DFT results

formula; space group; case; functional; remark; result
NaCl-type strontium monoxide; -; pressurized to 12 GPa; r2SCAN; doubtful; hole effective mass (harmonic mean over directions) 0.993 m₀
VGeSb; No. 107; lattice fixed to that of VGeAs; r2SCAN; -; "average distance from each atom to its closest neighbor 2.600 angstrom; Sb-site bond length averaged over the 10 nearest neighbours 2.718 angstrom"